Simulation summary

Task: estimate the harmonic transition-state theory on rev-vdW-DF2 result for the step in which adsorbed CH$_2$C(O)CHC(CH)O and adsorbed O react to give adsorbed CH$_2$C(O)CHC(C)O and adsorbed OH on Mo(321) (remark: this method missed its lab check on barriers).
Answer: log10 k$_{fwd}$ (s⁻¹ per site, unit coverages) at 200 °C 1.5, log10 k$_{fwd}$ (s⁻¹ per site, unit coverages) at 300 °C 3.5, log10 k$_{fwd}$ (s⁻¹ per site, unit coverages) at 400 °C 5.0 and log10 of the backward rate constant in site⁻¹ s⁻¹ at 300 °C and unit coverages 4.8

Task: estimate the harmonic transition-state theory on rev-vdW-DF2 result for the reaction MoO(NH)Cl2* + H* → MoO(NH)Cl* + HCl* on Mo/N-terminated β-Mo2N(001) (remark: this method missed its lab check on barriers; the program warned about an electronic state; only an estimate, as no saddle converged).
Answer: log10 k$_{fwd}$ (s⁻¹ per site, unit coverages) at 200 °C -12.3, log10 k$_{fwd}$ (s⁻¹ per site, unit coverages) at 300 °C -7.7, log10 k$_{fwd}$ (s⁻¹ per site, unit coverages) at 400 °C -4.4 and log10 of the backward rate constant in site⁻¹ s⁻¹ at 300 °C and unit coverages 11.2

Q: What does harmonic transition-state theory on r²SCAN+rVV10//rev-vdW-DF2 give for the reaction Co(CO)2(NO)* → Co(CO)2* + NO* on Co/Si-terminated CoSi2(110) (remark: the same calculation in rev-vdW-DF2 missed its lab check on barriers)?
A: The decadic logarithm of the forward rate coefficient in s⁻¹ at 200 °C is 6.5, the decadic logarithm of the forward rate coefficient in s⁻¹ at 300 °C is 7.6, the decadic logarithm of the forward rate coefficient in s⁻¹ at 400 °C is 8.4 and the log10 of the backward rate constant in site⁻¹ s⁻¹ at 300 °C and unit coverages is 6.1.

Task: estimate the harmonic transition-state theory on optB88-vdW//rev-vdW-DF2 result for the reaction Ru(cymene)(chd)* → Ru(cyclo[CH2CHCHCHCHCH])(cymene)* + H* on Ru(0001) precovered with 5.0 H per nm² (1.59 nm² cell, chd: 1,3-cyclohexadiene, cymene: p-cymene) (remark: the same calculation in rev-vdW-DF2 missed its lab check on clean surfaces' barriers; the search may have missed a lower arrangement of the layer; may be too fast, as any rise to the separated fragments isn't counted).
Answer: decadic logarithm of the forward rate coefficient in s⁻¹ at 200 °C 6.2, decadic logarithm of the forward rate coefficient in s⁻¹ at 300 °C 7.5 and decadic logarithm of the forward rate coefficient in s⁻¹ at 400 °C 8.4